formula & case & functional & remark & C 1s CLS (ref.: C bonded to 3 H and Ga in GaMe3 gas) [eV] \\
\hline
dried amorphous SiO2, with strained, exposed Si and 1.4 free OH per nm² & C atom (in C2H6Ga; bonded to 3 H and Ga; one of 2 alike) of reacted GaMe3 (split into C2H6Ga (on O) and CH3 (on Si)), coverage 0.69 per nm² & HSE06 ΔSCF on r²SCAN+rVV10 geometries & not checked against measurements; one small patch, and a learned potential made the glass; the surface is metastable, as it has a lower form; other products may be lower & 0.18 \\